Crystal  Space group  Functional  Result
GaIn3As2Sb2 on GaInAs2 at +0.9% strain, cation first  -  DFT (PBEsol)  strain magnitude in the barrier 4.39 %
Ba3 O9 Ti2 Zr1  Cm  r2SCAN+rVV10  density 6.18 g cm⁻³; decomposition energy (negative if stable) 3 meV/atom; E_coh 6.75 eV per atom
In1 La2 Rh2  P4/mbm  r2SCAN meta-GGA  cell volume per atom 23.4 Å³ per atom
B2 Ir2 Th1  Fddd  r2SCAN meta-GGA  density 14.03 g cm⁻³; decomposition energy (negative if stable) -4 meV/atom; E_coh 7.33 eV per atom; density of states at the Fermi level 0.48 per eV per atom